{"compound": "amorphous SiO2 bearing 4.1 OH groups per square nanometer", "system": "C atom (in C5H9N2, which has no bond to the surface; bonded to H and 2 N) of reacted 1,3-dimethylimidazol-2-ylidene (turned into C5H9N2 (with H from the slab, with no bond to the surface)), surface coverage 0.69 nm⁻²", "method": "r2SCAN+rVV10", "remark": "one small patch, and a learned potential made the glass; the surface is metastable, as it has a lower form; other products may be lower", "d_C-H [angstrom]": 1.08, "d_C-N [angstrom]": 1.33, "vertical position with respect to the top non-H surface atom prior to adsorption [angstrom]": -0.4}